DFT results

With rev-vdW-DF2, we obtain for an ordered monolayer of the carboxylic acid C13H10O2 (R-COOH → RCOO* + ½ H2, R = biphenyl-4-yl) on clean Ir(111) (molecular coverage 4.49 nm⁻², 2 per periodic cell) (remark: not checked against measurements) a substrate workfunction (WF) before SAM deposition of 5.79 eV.

Calculations on HF adsorbed at 1.0 nm⁻² on fluorinated bixbyite Y2O3(111) bearing 3.1 bridge-bonded F per nm² (in-plane supercell area: 1.94 nm2) with r²SCAN+rVV10 yield a mean net atomic charge (Bader) of added H with 1 O neighbors of 0.56 e and a r(H-O), average bond length for added H atoms bonded to 1 O of 0.963 Å.

With LAK on r²SCAN geometries, we obtain for an O atom (bonded to 4 In; 3.36 Å from the defect) at an O vacancy (charge 0; the missing O was bonded to 3 In and 1 Ga; nearest metals Ga at 1.6 Å, In at 2.0 Å, In at 2.3 Å, In at 2.7 Å and Ga at 3.4 Å) in amorphous In-Ga oxide (In:Ga = 3:1) (remark: such values missed their lab check; a learned potential made the glass; it may ionize in a larger cell) a ¹⁷O QCC (C_Q) of -2.19 MHz.

With harmonic transition-state theory on rev-vdW-DF2, we obtain for the reaction Rh(hfac)(CO)2* → Rh(hfac)(CO)* + CO* on Rh(211) precovered with 1.1 hfac per nm² (1.78 nm² cell, hfac: hexafluoroacetylacetonate) (remark: this method missed its lab check on clean surfaces' barriers; may be too fast, as any rise to the separated fragments isn't counted) a log₁₀ of the forward rate constant k_f (s⁻¹) at 200 °C of 11.7, a log₁₀ of the forward rate constant k_f (s⁻¹) at 300 °C of 12.0, a log₁₀ of the forward rate constant k_f (s⁻¹) at 400 °C of 12.1 and a log10(reaction probability per collision from the gas) at 300 °C, site blocking by the layer ignored of 0.0.